DFT results

We ran r2SCAN on an O atom (bonded to 1 In, 1 Ga and 1 Zn; 3.54 Å from the defect) at an O vacancy holding one H (charge -1; as H on metal; the missing O was bonded to 2 In and 2 Zn; nearest metals Zn at 2.1 Å, In at 2.2 Å, In at 2.3 Å, Zn at 2.3 Å and Ga at 3.4 Å) in low-density a-InGaZnO₄ (ρ = 5.24 g/cm³) (remark: not checked against measurements; a learned potential made the glass; it may ionize in a larger cell; metals trap two of the electrons, and in HSE06 such forms are almost never as stable as charge +1; without the cell's charged background, about 0.2 eV higher per unit of positive charge; with the core hole its sign may differ) and found that its O 1s binding energy shift without final-state effects, relative to the O average in the defect-free film is 0.10 eV and its initial-state O 1s core-level shift (CLS) from the same atom's binding energy in the pristine structure is 0.07 eV. We ran r2SCAN on an O atom (bonded to 3 In; to 4 In without the defect; 3.23 Å from the defect) at interstitial H (charge +1; as a hydroxyl; nearest metals Zn at 2.2 Å, In at 2.5 Å, In at 2.5 Å, Zn at 2.7 Å and In at 2.8 Å) in amorphous indium-zinc oxide (5:1 In:Zn) (remark: not checked against measurements; a learned potential made the glass; without the cell's charged background, about 0.2 eV higher per unit of positive charge; with the core hole its sign may differ) and found that its O 1s binding energy shift without final-state effects, relative to the O average in the defect-free film is 0.19 eV and its initial-state O 1s core-level shift (CLS) from the same atom's binding energy in the pristine structure is -0.24 eV. When an O atom (bonded to 3 In and 1 Zn; 2.91 Å from the defect) at an O vacancy holding one H (charge +1; as H on metal; the missing O was bonded to 1 In, 2 Ga and 1 Zn; nearest metals Ga at 1.8 Å, In at 2.0 Å, Ga at 2.5 Å, Zn at 2.6 Å and Ga at 3.7 Å) in non-crystalline In–Ga–Zn oxide with [In]:[Ga]:[Zn] = 1:2:1 is calculated with r2SCAN (remark: not checked against measurements; a learned potential made the glass; without the cell's charged background, about 0.2 eV higher per unit of positive charge; with the core hole its sign may differ), the O 1s binding energy shift without final-state effects, relative to the O average in the defect-free film is -0.28 eV and the initial-state O 1s core-level shift (CLS) from the same atom's binding energy in the pristine structure is 0.07 eV. We ran r2SCAN on an O atom (bonded to 1 In, 1 Ga and 2 Zn; 3.97 Å from the defect) at interstitial H (charge -1; as a hydroxyl; nearest metals Zn at 2.4 Å, Zn at 2.4 Å, Ga at 2.5 Å, Zn at 2.6 Å and Ga at 2.8 Å) in amorphous In-Ga-Zn oxide (In:Ga:Zn = 4:2:3) (remark: not checked against measurements; a learned potential made the glass; it may ionize in a larger cell; metals trap two of the electrons, and in HSE06 such forms are almost never as stable as charge +1; without the cell's charged background, about 0.2 eV higher per unit of positive charge; with the core hole its sign may differ) and found that its O 1s binding energy shift without final-state effects, relative to the O average in the defect-free film is 0.18 eV and its initial-state O 1s core-level shift (CLS) from the same atom's binding energy in the pristine structure is -0.10 eV.